Computed values

At the r2SCAN + SOC level, CdHfTeO6 (P-31c) shows a valence spin splitting of 0.00 meV, a valence spin splitting coefficient α of 0.00 eV Å, a conduction spin splitting of 0.00 meV and a conduction spin splitting coefficient α of 0.00 eV Å.
At the r2SCAN + SOC level, rhombohedral Sr8AsP3Cl4 (R-3m) shows a valence spin splitting of 0.00 meV, a valence spin splitting coefficient α of 0.00 eV Å, a conduction spin splitting of 0.00 meV and a conduction spin splitting coefficient α of 0.00 eV Å.
At the r2SCAN + SOC level, monoclinic C8H7NO2 (P2_1) shows a valence spin splitting of 0.00 meV and a conduction spin splitting of 0.00 meV.
According to r2SCAN + SOC, PbLa2Br8 (C2/m) has a valence spin splitting of 0.00 meV, a valence spin splitting coefficient α of 0.00 eV Å, a conduction spin splitting of 0.00 meV and a conduction spin splitting coefficient α of 0.00 eV Å.
At the r2SCAN + SOC level, rhombohedral Tl2NaSbO6 (R3) shows a valence spin splitting of 12 meV, a valence spin splitting coefficient α of 0.07 eV Å, a conduction spin splitting of 0.00 meV and a conduction spin splitting coefficient α of 0.11 eV Å.
According to r2SCAN + SOC, RbCu(SeO4)2 (C2/m) has a valence spin splitting of 0.00 meV, a valence spin splitting coefficient α of 0.00 eV Å, a conduction spin splitting of 0.00 meV and a conduction spin splitting coefficient α of 0.00 eV Å.
According to r2SCAN + SOC, rhombohedral Ag2KSbBr6 (R3) has a valence spin splitting of 8 meV, a valence spin splitting coefficient α of 0.08 eV Å, a conduction spin splitting of 49 meV and a conduction spin splitting coefficient α of 0.45 eV Å.
At the r2SCAN + SOC level, monoclinic PbN3Cl (P2_1/m) shows a valence spin splitting of 0.00 meV, a valence spin splitting coefficient α of 0.00 eV Å, a conduction spin splitting of 0.00 meV and a conduction spin splitting coefficient α of 0.00 eV Å.